Computed values

orthorhombic ZrAs2Se5 (space group Pnma) was studied in r2SCAN+rVV10, where its calculated least direct gap equals 0.45 eV.

BiAs (space group C2/m) was studied in r2SCAN+rVV10, where its bulk modulus equals 31 GPa.

monoclinic Ba2CoO4 (space group P21/c) was studied in DFT (r2SCAN), where its formation energy equals -2.29 eV per atom.

monoclinic SrV3NSe4 (space group C2/m) was studied in r2SCAN+rVV10 (remark: the magnetic order is undecided), where its net magnetic moment equals 0.44 μB per atom.

monoclinic Ga2TiO2 (space group Cm) was studied in DFT (r2SCAN), where its calculated band gap equals 0.00 eV.

half-Heusler LiInSn was studied in r2SCAN+rVV10, where its net magnetic moment equals 0.00 μB per atom.

hexagonal BaGdTe2 (space group P63/mmc) was studied in DFT (r2SCAN), where its formation energy equals -1.75 eV per atom.

orthorhombic CaIrGe2 (space group Cmcm) was studied in BEEF-vdW, where its formation energy equals -0.53 eV per atom.